With DFT-r2SCAN, we obtain for the As_Mg defect in tetragonal MgF2 a local moment on the As atom (charge -2, in its PAW sphere) of 0.41 μB.